First-principles data

non-crystalline HfO<sub>2</sub> carrying 6.7 OH per nm² of surface, surface Hf atom (bonded to 6 O, and to N of the adsorbate; 3.2 Å below the adsorbate-free surface's top heavy atom) beside intact adsorbed MeNH2, areal coverage of 0.84 per square nanometer | HSE06 ΔSCF on r²SCAN+rVV10 geometries (remark: its lab check passed, but had no case like this; one small patch, and a learned potential made the glass; less sure for a transition metal in a compound) | XPS chemical shift of Hf 4f7/2 from the substrate component: 0.23 eV